Calculated properties

At the r²SCAN+U level, monoclinic WSi₂O₆ (space group C2/c) shows a maximum local magnetic moment of 0.91 μB, a net magnetization of 0.21 T and an energy gain of the FM state over the most stable alternative spin configuration of 1 meV per magnetic atom.

According to r²SCAN+U+rVV10, monoclinic Fe₂O₁₃N₄ (space group C2) has a maximum local magnetic moment of 3.69 μB, a net magnetization of 0.00 T and an energy gain of the FM state over the most stable alternative spin configuration of -174 meV per magnetic atom.

At the r²SCAN+rVV10 level, V2Mo3O12 (space group P21/c) shows a maximum local magnetic moment of 1.38 μB, a net magnetization of 0.00 T and an energy gain of the FM state over the most stable alternative spin configuration of -2 meV per magnetic atom.

According to r2SCAN meta-GGA, orthorhombic Al₃VZr₂ (space group Cmcm) has a maximum local magnetic moment of 2.04 μB, a net magnetization of 0.00 T, an abs(P(EF)) of 0.00 % and an energy gain of the FM state over the most stable alternative spin configuration of -328 meV per magnetic atom.

Measurements on PtMn3 (phase not stated) find an ordered moment of 3 μB (for Mn, triangular structure, neutron diffraction). At the r2SCAN meta-GGA level, tetragonal PtMn₃ (space group P-4m2) shows a maximum local magnetic moment of 3.86 μB, a net magnetization of 0.00 T, an abs(P(EF)) of 0.00 % and an energy gain of the FM state over the most stable alternative spin configuration of -234 meV per magnetic atom.

According to r2SCAN meta-GGA, cubic Sn₂₇Sr₅₃ (space group F-43m) (remark: the magnetic order is undecided) has a maximum local magnetic moment of 0.15 μB, a net magnetization of 0.01 T and an abs(P(EF)) of 82 %.

According to r2SCAN meta-GGA, Mn3Pd6Bi (space group P21/m) has a maximum local magnetic moment of 4.16 μB, a net magnetization of 0.00 T, an abs(P(EF)) of 0.00 % and an energy gain of the FM state over the most stable alternative spin configuration of -129.7 meV per magnetic atom.

According to r2SCAN meta-GGA, trigonal CoMnAs₂ (space group P-3m1) has a maximum local magnetic moment of 3.74 μB, a net magnetization of 0.81 T, an abs(P(EF)) of 51 % and an energy gain of the FM state over the most stable alternative spin configuration of 52 meV per magnetic atom.